First-principles data

A substitutional boron impurity at the silicon site next to a substitutional arsenic impurity at the silicon site in α-quartz SiO<sub>2</sub> (space group P3<sub>2</sub>21, trigonal) (-1 charge state, S = 1/2, symmetry close to C1) was studied in r2SCAN on HSE06 geometries (remark: this charge is never the stable one), where its total spin population on the As atoms equals 0.36 electrons, its total spin population on the B atoms equals 0.00 electrons, its total spin population on the O atoms equals 0.63 electrons and its total spin population on the Si atoms equals 0.01 electrons. the δ-Ni2Si(010) / 4 atomic planes of hcp Ru(0001) / δ-Ni2Si(010) junction (bottom-up layer order, 2:11:2 surface meshes in the common cell, largest strain 2.3%, in-plane misorientation of close-packed rows 1° between layers 1 and 2 and 1° between layers 2 and 3) was studied in DFT-r2SCAN (remark: an idealized interface), where its interlayer spacing (between the Ru and the upper Ni2Si) equals 2.12 Å, its shortest Ru–Si distance across the interface between Ru and the upper Ni<sub>2</sub>Si equals 2.40 Å and its shortest Ru–Ni distance across the interface between Ru and the upper Ni<sub>2</sub>Si equals 2.44 Å. gaseous MoCl4(OtBu) (name: (tert-butoxo)tetrachloromolybdenum) was studied in ωB97X-D3(BJ), where its E<sub>ZPE</sub> equals 3.599 eV. a single copper adatom on a bare RuAl(110) surface (adsorbed without reacting with the surface) was studied in r2SCAN+rVV10 (remark: this method missed its lab check; the program warned about an electronic state; the slab's magnetism may be an artefact), where its adatom binding energy E<sub>b</sub>, free-atom reference (positive = bound) equals 3.47 eV. Within harmonic transition-state theory on RPBE//rev-vdW-DF2, the surface step RhCl(PF3)2* + AlCl3* → Rh(PF3)2* + AlCl4* on the Al/Rh-terminated (110) face of RhAl (remark: only an estimate, as no saddle converged; further bonds break past the saddle) is found to have a base-10 logarithm of the per-site forward rate constant in s⁻¹ at 200 °C and unit coverages of 0.4, a base-10 logarithm of the per-site forward rate constant in s⁻¹ at 300 °C and unit coverages of 2.4, a base-10 logarithm of the per-site forward rate constant in s⁻¹ at 400 °C and unit coverages of 3.9 and a log10 k<sub>b</sub> (s⁻¹ per site, unit coverages) at 300 °C of -2.0. Within RPBE//r2SCAN+rVV10, an inhibitor layer of 1-hexyne (bound by BuCCH → C6H9* + ½ H2) on clean (100)-oriented TiN surface (1.78 nm² supercell) (remark: r2SCAN+rVV10 missed its lab check on layers' densities and losses; its electronic state is in doubt) is found to have a mean reaction energy of the molecules added between 0 and 0.6 per nm² of 0.30 eV, a mean reaction energy of the molecules added between 0.6 and 1.1 per nm² of 0.50 eV, a mean reaction energy of the molecules added between 1.1 and 1.7 per nm² of 0.28 eV, a mean reaction energy of the molecules added between 1.7 and 2.2 per nm² of 0.73 eV, a mean reaction energy of the molecules added between 2.2 and 3.4 per nm² of 0.93 eV and a mean reaction energy of the molecules added between 3.4 and 3.9 per nm² of -0.33 eV. Within PBEsol on r2SCAN geometries, Al migration by the vacancy mechanism in W (space group Pm-3n) (on W's site, paired with a vacancy of W) (remark: not checked against measurements) is found to have a migration energy along [010] of 2.73 eV, an upper limit on the migration energy for diffusion in all three dimensions of 2.74 eV, an E<sub>saddle</sub>,max (solute hops) − E<sub>min</sub> (solute–vacancy pair) of 2.36 eV and a binding energy of the solute–vacancy pair (positive values mean binding) of 0.08 eV. An O atom (bonded to 2 In and 1 Ga at 1.87 to 2.22 Å) in amorphous InGaZnO4 (defect-free, quenched sample 8) was studied in LAK on r2SCAN geometries (remark: such values missed their lab check; a learned potential made the glass), where its ¹⁷O C_Q equals 4.43 MHz. the third transition state of the Ge-O cleavage reaction in the aqueous etching of GeO<sub>2</sub> by H<sub>3</sub>PO<sub>4</sub> (modeled with the GeF<sub>3</sub>-OGe(OH)<sub>3</sub> cluster) (3 further explicit waters, etchant at 1 mol/L, associative path; at this point: 2 H transfers) was studied in B3LYP-D4/C-PCM, where its distance between the central Ge and the leaving O equals 1.928 Å and its imaginary frequency magnitude equals 441 cm^-1. Within transition-state theory on ωB97M-V//r2SCAN+rVV10, MoO2Br2 adsorbed on amorphous HfO<sub>2</sub> film surface with an areal OH density of 6.7/nm² (1.19 nm² supercell) (remark: not checked against measurements; one patch of a glass that a learned potential made) is found to have an Arrhenius activation energy of molecular desorption at 250 °C of 1.93 eV, a decadic logarithm of the molecular desorption rate constant in s⁻¹ at 150 °C of -4.6, a decadic logarithm of the molecular desorption rate constant in s⁻¹ at 250 °C of -0.2, a decadic logarithm of the molecular desorption rate constant in s⁻¹ at 350 °C of 2.7 and a decadic logarithm of the molecular desorption rate constant in s⁻¹ at 450 °C of 4.9. the silver–tantalum neutral-atom pair in isolation (lowest state found, E(AB) − E(A) − E(B)) was studied in scalar-relativistic CCSD(T) (remark: not checked against measurements; lacks spin-orbit coupling, which matters here), where its V(r = 1.1 Å) equals 151.4 eV, its V(r = 1.2 Å) equals 95.96 eV, its V(r = 1.3 Å) equals 61.17 eV, its V(r = 1.4 Å) equals 39.15 eV, its V(r = 1.5 Å) equals 25.11 eV and its V(r = 1.6 Å) equals 16.11 eV. a vacuum-separated ZrO<sub>2</sub> (001) slab containing 6 cation planes and constructed from the non-centrosymmetric orthorhombic structure (space group Pca2_1) (polar axis along c, uptake of 2 NH<sub>3</sub> per face per 27 Å² cell, face polarity as cut) was studied in r2SCAN+rVV10 (remark: not checked against measurements; the film left that phase as it relaxed, and what it became depends on the search), where its average Bader charge on the cations of cation plane 1, counting from the surface with positive polarization charge equals 2.62 e, its average Bader charge on the cations of cation plane 2, counting from the surface with positive polarization charge equals 2.67 e, its average Bader charge on the cations of cation plane 3, counting from the surface with positive polarization charge equals 2.67 e, its average Bader charge on the cations of cation plane 4, counting from the surface with positive polarization charge equals 2.67 e, its average Bader charge on the cations of cation plane 5, counting from the surface with positive polarization charge equals 2.67 e and its average Bader charge on the cations of cation plane 6, counting from the surface with positive polarization charge equals 2.62 e.